1. intermetallic ZrZnSn₂ [P4/mmm]: PET-OMat-S (machine-learned potential) elastic stiffness c44 27.89 GPa, VRH Poisson's ratio 0.415
2. LiPbNO [R3m]: PET-OMat-S (machine-learned potential) elastic stiffness c44 22.23 GPa, VRH Poisson's ratio 0.279, polycrystalline longitudinal sound velocity 4.021 km s⁻¹, transverse elastic wave velocity in the polycrystal 2.226 km s⁻¹, Debye temperature ΘD from the average sound velocity 298.7 K
3. intermetallic V₃Cu [Pm3̄n]: DFT-PBEsol elastic stiffness c44 66.11 GPa, largest atomic spin magnetic moment 0.174 Bohr magnetons, VRH Poisson's ratio 0.318, polycrystalline longitudinal sound velocity 6.569 km s⁻¹, transverse elastic wave velocity in the polycrystal 3.397 km s⁻¹, Debye temperature ΘD from the average sound velocity 487.3 K
4. cadmium zinc telluride (Cd₂Zn₅Te₇) [R3m]: MACE-MPA-0 (machine-learned potential) elastic stiffness c44 14.16 GPa, VRH Poisson's ratio 0.322, polycrystalline longitudinal sound velocity 3.444 km s⁻¹, transverse elastic wave velocity in the polycrystal 1.765 km s⁻¹, Debye temperature ΘD from the average sound velocity 185.8 K
5. ZnSiSb₂ [I4̄2d]: PET-MAD-S 1.6 (machine-learned potential) elastic stiffness c44 39.64 GPa, highest Gamma-point phonon wavenumber of the calculated cell 338.9 cm⁻¹, VRH Poisson's ratio 0.268, polycrystalline longitudinal sound velocity 4.339 km s⁻¹, transverse elastic wave velocity in the polycrystal 2.443 km s⁻¹, Debye temperature ΘD from the average sound velocity 268.3 K
6. LiNbIrTl [F-43m]: BLYP elastic stiffness c44 39.66 GPa, VRH Poisson's ratio 0.384, polycrystalline longitudinal sound velocity 3.858 km s⁻¹, transverse elastic wave velocity in the polycrystal 1.672 km s⁻¹, Debye temperature ΘD from the average sound velocity 217.1 K
7. Ga5NAs4 [I-4m2]: DFT-PBEsol elastic stiffness c44 56.43 GPa, VRH Poisson's ratio 0.262, theoretical Vickers hardness (Hv, empirical model) 6.897 GPa, polycrystalline longitudinal sound velocity 5.067 km s⁻¹, transverse elastic wave velocity in the polycrystal 2.878 km s⁻¹, Debye temperature ΘD from the average sound velocity 351.3 K
8. calcium platinum nitride (CaPtN) [P4₂/mmc]: SevenNet-l3i5 (machine-learned potential) elastic stiffness c44 27.45 GPa, VRH Poisson's ratio 0.311, polycrystalline longitudinal sound velocity 4.254 km s⁻¹, transverse elastic wave velocity in the polycrystal 2.227 km s⁻¹, Debye temperature ΘD from the average sound velocity 288.8 K